Compound, System, Theory, Remark, Maximum total ionisation cross section by electron impact [Å²], Incident electron energy at maximum ionization cross section [eV]
gaseous V(NEtMe)4, name: tetrakis(ethylmethylamido)vanadium, binary-encounter-Bethe (BEB) theory on Hartree-Fock orbitals with an ωB97M-V threshold, not checked against measurements; Hartree-Fock's electronic state may differ from DFT's, 44.6, 77
gaseous TiCl(OMe), name: chloro(methoxo)titanium, binary-encounter-Bethe (BEB) theory on Hartree-Fock orbitals with an ωB97M-V threshold, not checked against measurements; Hartree-Fock's electronic state may differ from DFT's, 11.1, 77
gaseous GaCl2(NMe3), name: dichloro(trimethylamine)gallium, binary-encounter-Bethe (BEB) theory on Hartree-Fock orbitals with an ωB97M-V threshold, not checked against measurements, 19.0, 74
gaseous HfCl(OH)2, name: chlorodihydroxohafnium, binary-encounter-Bethe (BEB) theory on Hartree-Fock orbitals with an ωB97M-V threshold, not checked against measurements; Hartree-Fock's electronic state may differ from DFT's, 10.9, 77
gaseous WO(NH2), name: amidooxotungsten, binary-encounter-Bethe (BEB) theory on Hartree-Fock orbitals with an ωB97M-V threshold, not checked against measurements; Hartree-Fock's electronic state may differ from DFT's, 8.66, 78
gaseous Pd(PF3)2, name: bis(trifluorophosphine)palladium, binary-encounter-Bethe (BEB) theory on Hartree-Fock orbitals with an ωB97M-V threshold, not checked against measurements; Hartree-Fock's electronic state may differ from DFT's, 15.2, 106
gaseous S(OH)(OiPr), name: hydroxo(isopropoxo)sulfur, binary-encounter-Bethe (BEB) theory on Hartree-Fock orbitals with an ωB97M-V threshold, not checked against measurements, 14.0, 81
gaseous Nb(O)H, name: hydridooxoniobium, binary-encounter-Bethe (BEB) theory on Hartree-Fock orbitals with an ωB97M-V threshold, not checked against measurements; Hartree-Fock's electronic state may differ from DFT's, 6.95, 71
gaseous Sn(allyl)Cl3, name: (allyl)trichlorotin, binary-encounter-Bethe (BEB) theory on Hartree-Fock orbitals with an ωB97M-V threshold, not checked against measurements, 19.0, 71
gaseous ZnEt(OMe), name: ethyl(methoxo)zinc, binary-encounter-Bethe (BEB) theory on Hartree-Fock orbitals with an ωB97M-V threshold, not checked against measurements, 12.7, 82
gaseous ClO3, name: chlorine trioxide, binary-encounter-Bethe (BEB) theory on Hartree-Fock orbitals with an ωB97M-V threshold, not checked against measurements, 5.81, 106
gaseous SnI, name: tin monoiodide, binary-encounter-Bethe (BEB) theory on Hartree-Fock orbitals with an ωB97M-V threshold, not checked against measurements, 10.6, 47
gaseous GeMe2Cl, name: chlorodimethylgermanium, binary-encounter-Bethe (BEB) theory on Hartree-Fock orbitals with an ωB97M-V threshold, not checked against measurements, 12.5, 68
gaseous TaH2Cl, name: chlorodihydridotantalum, binary-encounter-Bethe (BEB) theory on Hartree-Fock orbitals with an ωB97M-V threshold, not checked against measurements; Hartree-Fock's electronic state may differ from DFT's, 9.36, 64
gaseous BCl3(PMe3), name: trichloro(trimethylphosphine)boron, binary-encounter-Bethe (BEB) theory on Hartree-Fock orbitals with an ωB97M-V threshold, not checked against measurements, 22.6, 72
gaseous ZrHF2, name: difluorohydridozirconium, binary-encounter-Bethe (BEB) theory on Hartree-Fock orbitals with an ωB97M-V threshold, not checked against measurements; Hartree-Fock's electronic state may differ from DFT's, 6.40, 92
gaseous Ru(C4H6), name: (butadiene)ruthenium, binary-encounter-Bethe (BEB) theory on Hartree-Fock orbitals with an ωB97M-V threshold, not checked against measurements; Hartree-Fock's electronic state may differ from DFT's, 17.5, 70
gaseous YMe, name: methylyttrium, binary-encounter-Bethe (BEB) theory on Hartree-Fock orbitals with an ωB97M-V threshold, not checked against measurements; Hartree-Fock's electronic state may differ from DFT's, 9.80, 49
gaseous HfF2(NH2), name: amidodifluorohafnium, binary-encounter-Bethe (BEB) theory on Hartree-Fock orbitals with an ωB97M-V threshold, not checked against measurements; Hartree-Fock's electronic state may differ from DFT's, 8.24, 92